First-principles data

- BCl3_ads on molybdenum (111): rev-vdW-DF2 (remark: this method missed its lab check on binding energies) adsorption free energy in the harmonic approximation at 200 °C and 10 Pa -1.38 eV, adsorption free energy in the harmonic approximation at 300 °C and 10 Pa -1.14 eV, adsorption free energy in the harmonic approximation at 400 °C and 10 Pa -0.90 eV